First-principles data

With r²SCAN, we obtain for Sc4MgC2Se (P-6m2) a number of 3d electrons per scandium atom in filled states of 1.7, a scandium 3d band centre (filled states only, Fermi level at zero) of -2.51 eV, a number of 2p electrons per carbon atom in filled states of 3.6, a carbon 2p band centre (filled states only, Fermi level at zero) of -2.27 eV, a number of 4p electrons per selenium atom in filled states of 4.7 and a selenium 4p band centre (filled states only, Fermi level at zero) of -3.91 eV.
Calculations on RhRuTaO6 (P4_2nm) with r²SCAN yield a theoretical minimum direct band gap of 0.57 eV and a bandgap calculated with spin–orbit coupling (SOC) of 0.49 eV.
Calculations on cubic rubidium germanium triiodide with r2SCAN+rVV10 yield a main component Vzz of the EFG tensor at Rb of 0.00 ×10²¹ V/m², a main component Vzz of the EFG tensor at Ge of 0.00 ×10²¹ V/m², a main component Vzz of the EFG tensor at I of 48.4 ×10²¹ V/m², an EFG asymmetry (I) of 0.00, an I quadrupolar coupling magnitude of 806 MHz and a highest nuclear quadrupole resonance frequency of iodine of 242 MHz.
With HSE06, we obtain for NaCd2Cl5 (Cmcm) a theoretical minimum direct band gap of 4.21 eV and a bandgap calculated with spin–orbit coupling (SOC) of 4.10 eV.
With r2SCAN+rVV10, we obtain for Tl3Cu2Br7 (I4/mmm) a density of states at the Fermi level with spin-orbit coupling of 0.22 per eV per atom.
With r²SCAN, we obtain for La2RhGa2 (C2/m) a L* (CIELAB colour) of 79, an a* of 0.00, a color parameter b* of 2 and a C*ab of 2.
Calculations on FrBiCdCl6 (P312) with r2SCAN+rVV10 shifted to the HSE06 gap yield a direct absorption onset at α = 1 μm⁻¹ of 5.08 eV, a theoretical E_onset − Eg of 0.06 eV, a direct absorption onset at α = 10 μm⁻¹ of 5.15 eV, a direct-transition absorption coefficient α(589 nm) of 0.00 per μm and an ideal solar cell efficiency for a 0.5 μm thick absorber with direct absorption only of 0.0 %.
Calculations on La8Ge5S (I-4) with r²SCAN yield a net magnetization of 0.1 μB per atom.